Simulation summary

r2SCAN meta-GGA run on hafnon (HfSiO4), H_i center, in its lowest form at each charge (remark: not checked against measurements) finished: relaxation volume (charge -1, Fermi level at the valence band top) = 2.9 Å³, relaxation volume (charge -1, Fermi level at the conduction band bottom) = -1.1 Å³, slope of the formation energy with tensile biaxial strain in the (001) plane (charge -1, Fermi level at the valence band top) = 22 meV/%, slope of the formation energy with tensile strain under uniaxial stress along [100] (charge -1, Fermi level at the valence band top, minimum over orientations) = -12 meV/%, slope of the formation energy with tensile strain under uniaxial stress along [100] (charge -1, Fermi level at the valence band top, maximum over orientations) = 33 meV/%